Computed values

## diphosphorus tetrabromide (P-1, No. 2)
r2SCAN+rVV10 shifted to the HSE06 gap results
absorption threshold for vertical transitions at α = 1 μm⁻¹: 3.12 eV
computed optical absorption onset relative to E_g: 0.22 eV
absorption threshold for vertical transitions at α = 10 μm⁻¹: 4.57 eV
α at 589 nm (direct transitions only): 0.00 per μm
maximum theoretical PV efficiency for a 0.5-micrometer-thick absorber (direct absorption only): 3.7 %

## Ga3Pt2SnSr2 (Cm, No. 8)
r2SCAN results
remark: metallic, and in good metals electrons carry most of the heat
bulk/shear modulus ratio: 2.02
compressional wave velocity: 3.56 km/s
speed of sound (transverse waves): 1.95 km/s
mean sound velocity v_m: 2.17 km/s
Debye temperature T_D: 229 K
lower limit of lattice thermal conductivity: 0.52 W/m·K

## K2HfSi3O9 (P63/m)
r2SCAN results
⟨q_Bader⟩(K): 0.89 e
⟨q_Bader⟩(Hf): 2.82 e
⟨q_Bader⟩(Si): 3.33 e
⟨q_Bader⟩(O): -1.62 e

## Al4InRhY (P4/mmm, No. 123)
r2SCAN results
remark: metallic, and in good metals electrons carry most of the heat
electronic contribution to the thermal conductivity at 300 K (Wiedemann–Franz law): 59 W/m·K
bulk/shear modulus ratio: 1.52
compressional wave velocity: 5.94 km/s
speed of sound (transverse waves): 3.52 km/s
mean sound velocity v_m: 3.90 km/s
Debye temperature T_D: 436 K
lower limit of lattice thermal conductivity: 1.0 W/m·K

## PaPu2Rb3Te6 (C2/m, No. 12)
r2SCAN+rVV10 results
formation enthalpy: -1.38 eV/atom

## Ag2Ba3Pt7 (R-3m, No. 166)
r2SCAN results
main component V_zz of the EFG tensor at Ag: -14.3 ×10²¹ V/m²
EFG asymmetry parameter η at the Ag site: 0.00

## Ge2SiTi3Zr3 (P-62m, No. 189)
r2SCAN results
imaginary part of the interband dielectric function at 3 eV: 17
imaginary part of the interband dielectric function at 5 eV: 8.9

## Ba2N3Ta (Cmcm, No. 63)
r2SCAN results
magnitude of e²qQ/h at the Ta site: 1255 MHz
maximum tantalum nuclear quadrupole resonance (NQR) frequency: 257 MHz

## Bi2O11Sr6 (P1, No. 1)
r2SCAN shifted to the HSE06 gap results
refractive index in the long-wavelength limit: 1.93
high-frequency dielectric constant ε_∞: 3.74
index of refraction n for 589 nm light: 2.00
long-wavelength refractive-index anisotropy: 0.024
double refraction for 589 nm light: 0.033
Abbe value: 19

## AuBi2Pd6 (C2/m, No. 12)
r2SCAN results
imaginary part of the interband dielectric function at 3 eV: 13
imaginary part of the interband dielectric function at 5 eV: 7.0

## Sc2ZrNi4Si4 (Immm)
r2SCAN results
main component V_zz of the EFG tensor at Sc: -1.24 ×10²¹ V/m²
EFG asymmetry parameter η at the Sc site: 0.98
magnitude of e²qQ/h at the Sc site: 6.59 MHz
maximum scandium nuclear quadrupole resonance (NQR) frequency: 1.27 MHz
main component V_zz of the EFG tensor at Zr: 1.30 ×10²¹ V/m²
EFG asymmetry parameter η at the Zr site: 0.27

## Ti5TaNb6 (Cmmm)
r2SCAN results
magnetic moment: 0.00 μB/atom

## ordered Ta0.5Nb0.5Pt7 (P4/mmm, No. 123)
r2SCAN results
mean imaginary dielectric constant ε₂ due to interband transitions at wavelengths of 800 to 2500 nm: 60

## Mg3Sc2Zn2 (Cmmm, No. 65)
r2SCAN results
main component V_zz of the EFG tensor at Sc: -2.42 ×10²¹ V/m²
EFG asymmetry parameter η at the Sc site: 0.40
magnitude of e²qQ/h at the Sc site: 12.9 MHz
maximum scandium nuclear quadrupole resonance (NQR) frequency: 2.71 MHz
main component V_zz of the EFG tensor at Zn: 4.99 ×10²¹ V/m²
EFG asymmetry parameter η at the Zn site: 0.60

## At2Pb3Te2 (C2/m, No. 12)
HSE06 results
computed direct gap E_g^dir: 1.54 eV
computed band gap with SOC: 0.60 eV
computed spin-orbit-corrected direct band-gap energy: 0.66 eV

## GaPd4TiZn2 (P4/mmm, No. 123)
r2SCAN results
elastic stiffness constant C11: 262 GPa
elastic stiffness constant C12: 83.4 GPa
elastic stiffness constant C13: 145 GPa
elastic stiffness constant C33: 217 GPa
elastic stiffness constant C44: 68.7 GPa
elastic stiffness constant C66: 8.6 GPa